First-principles data

## Mg2SnSiN4 (P2_1, monoclinic), neutral V_{Mg} (site 2 of 2), 32-atom supercell, elemental reference states
mBEEF results
remark: doubtful: it includes the strain energy of another functional's geometry
ΔEf: 6.54 eV

## YSc2InN (P4/mmm, tetragonal), neutral H_{i}, 30-atom supercell, elemental reference states
HSE06 hybrid DFT results
remark: doubtful: it includes the strain energy of another functional's geometry
ΔEf: 0.14 eV

## Ge4Si (I4_1/amd, tetragonal), neutral Ge_{Si}, 50-atom supercell, Si-rich conditions
HSE06 hybrid DFT results
remark: doubtful: it includes the strain energy of another functional's geometry
ΔEf: -0.05 eV

## TaMoIr2Co4 (Amm2), neutral Ir-on-Mo antisite, 32-atom cell, from the pure elements
r2SCAN meta-GGA results
ΔEf: 0.63 eV

## Sn5Se4 (P2_1/c, monoclinic), neutral Se_{i}, 36-atom supercell, Sn-rich conditions
optB88-vdW results
remark: doubtful: it includes the strain energy of another functional's geometry
ΔEf: 1.96 eV

## Ta2WMo (Fm-3m, cubic), neutral W_{Mo}, 32-atom supercell, elemental reference states
r2SCAN meta-GGA results
ΔEf: 0.19 eV

## Pd5CuAl6 (P2/m), neutral O interstitial, 24-atom cell, from the pure elements
vdW-DF-cx results
remark: doubtful: it includes the strain energy of another functional's geometry
ΔEf: -1.50 eV

## In2Ga2SSe3 (Pm, monoclinic), neutral Se_{S} (next to 3 Ga), 32-atom supercell, elemental reference states
PET-OMat-S+D3(BJ) (machine-learned potential) results
ΔEf: 0.18 eV

## MgZr6Bi2 (P31m, trigonal), neutral Mg_{Zr} (12-fold site), 27-atom supercell, elemental reference states
PET-OMAD-S (machine-learned potential) results
ΔEf: 0.08 eV

## Hf2Rh (Fd-3m, cubic), neutral Hf_{Rh}, 24-atom supercell, Rh-rich conditions
PET-OMat-S (machine-learned potential) results
ΔEf: 2.95 eV

## SrMg2Sn4 (P-1, triclinic), neutral V_{Sr}, 28-atom supercell, elemental reference states
BLYP results
remark: doubtful: it includes the strain energy of another functional's geometry
ΔEf: 1.62 eV

## CaPd2Sn (Pmmn, orthorhombic), neutral V_{Pd}, 32-atom supercell, elemental reference states
HSE06 hybrid DFT results
remark: doubtful: it includes the strain energy of another functional's geometry
ΔEf: 1.33 eV

## Sn2SSe3 (Pmn2_1, orthorhombic), neutral V_{Sn} (next to 2 S and 4 Se), 24-atom supercell, elemental reference states
DFT-LDA results
remark: doubtful: it includes the strain energy of another functional's geometry
ΔEf: 2.54 eV

## LaAuZnAs2 (P3m1, trigonal), neutral V_{Zn}, 45-atom supercell, elemental reference states
DFT (PBEsol) results
ΔEf: 0.78 eV

## Hf2Zr2TaS10 (P-3m1), neutral S vacancy (site 1 of 5), 45-atom cell, from the pure elements
r2SCAN+D3(BJ) results
ΔEf: 3.97 eV

## BaZn3Ga4 (P4/mmm), neutral Ba vacancy, 32-atom cell, from the pure elements
r2SCAN meta-GGA results
ΔEf: 3.46 eV

## GeFCl (P1, triclinic), neutral V_{Cl} (2-fold site), 36-atom supercell, elemental reference states
r2SCAN+rVV10 results
remark: doubtful: it includes the strain energy of another functional's geometry
ΔEf: 3.30 eV

## Ta8Mo (I4/mmm, tetragonal), neutral N_{i}, 27-atom supercell, elemental reference states
PET-OMAD-S (machine-learned potential) results
ΔEf: -2.81 eV

## Ti2SbS (R3m, rhombohedral), neutral O_{i}, 52-atom supercell, elemental reference states
r2SCAN meta-GGA results
ΔEf: -1.91 eV

## Ba3NbTi2O9 (P-3m1, trigonal), neutral V_{O} (next to 1 Nb and 1 Ti), 30-atom supercell, elemental reference states
r2SCAN meta-GGA results
ΔEf: 6.61 eV

## Sr2Pd3AgBi4 (P-4m2, tetragonal), neutral O_{i}, 30-atom supercell, elemental reference states
DFT (PBEsol) results
ΔEf: -1.75 eV

## ScRu2Ge2 (I4/mmm), neutral Ge vacancy, 25-atom cell, from the pure elements
BEEF-vdW results
remark: doubtful: it includes the strain energy of another functional's geometry
ΔEf: 1.07 eV

## Ba2VPO7 (Cm, monoclinic), neutral O_{i}, 33-atom supercell, elemental reference states
r2SCAN meta-GGA results
ΔEf: 0.58 eV

## Cd2HgZnS4 (P1, triclinic), neutral V_{S} (next to 3 Cd and 1 Zn), 32-atom supercell, elemental reference states
HSE06 hybrid DFT results
remark: doubtful: it includes the strain energy of another functional's geometry
ΔEf: 2.57 eV

## Mg2RuH6 (Fm-3m), neutral H vacancy, 72-atom cell, from the pure elements
r2SCAN meta-GGA results
remark: doubtful: it includes the strain energy of another functional's geometry
ΔEf: 1.34 eV

## CsHSe (R3m), neutral H vacancy, 36-atom cell, from the pure elements
HSE06 hybrid DFT results
ΔEf: 1.24 eV

## RhPt2Zn4 (I4/mmm, tetragonal), neutral V_{Zn}, 28-atom supercell, elemental reference states
HSE06 hybrid DFT results
remark: doubtful: it includes the strain energy of another functional's geometry
ΔEf: 2.02 eV

## La2NiAg (P21/m), neutral Ag-on-La antisite (next to 3 Ag and 4 Ni), 32-atom cell, from the pure elements
PET-OMat-S (machine-learned potential) results
ΔEf: 0.83 eV

## Hf2ZrInC (P4/mmm, tetragonal), neutral H_{i}, 30-atom supercell, elemental reference states
r2SCAN meta-GGA results
ΔEf: -0.14 eV

## BaPd2Cu3 (P6/mmm, hexagonal), neutral V_{Cu}, 36-atom supercell, elemental reference states
r2SCAN+SOC results
remark: doubtful: it includes the strain energy of another functional's geometry
ΔEf: 0.87 eV

## Ti2Sn2SSe7 (P3m1), neutral Se vacancy (site 3 of 7), 36-atom cell, from the pure elements
r2SCAN+D3(BJ) results
ΔEf: 1.51 eV

## BaMg6Zn4 (P-6m2, hexagonal), neutral V_{Mg} (11-fold site), 33-atom supercell, elemental reference states
DFT-LDA results
remark: doubtful: it includes the strain energy of another functional's geometry
ΔEf: 1.80 eV